First-principles data

## Ca4Cl5Sb (space group Immm, No. 71)
optB86b-vdW results
directional harmonic mean hole mass ⟨1/m_h*⟩⁻¹: 0.515 m₀

## Ca2MgO6Te (space group C2/m, No. 12)
DFT (LDA) results
remark: doubtful
directional harmonic mean hole mass ⟨1/m_h*⟩⁻¹: 1.779 m₀

## Mg2Rb2SnTe4 (space group C2/m, No. 12)
DFT-PBEsol results
directional harmonic mean hole mass ⟨1/m_h*⟩⁻¹: 0.641 m₀
G_H: 11.84 GPa
Young's modulus E in the Hill approximation: 29.83 GPa
Voigt-Reuss-Hill Poisson ratio ν_VRH: 0.260
aggregate compressional wave velocity V_P: 2.860 km s⁻¹

## Ga3I3SeTe2Zn3 (space group P31m, No. 157)
rVV10 results
directional harmonic mean hole mass ⟨1/m_h*⟩⁻¹: 0.185 m₀
G_H: 12.36 GPa
Young's modulus E in the Hill approximation: 31.60 GPa
elastic constant C11: 55.36 GPa
elastic constant C12: 15.88 GPa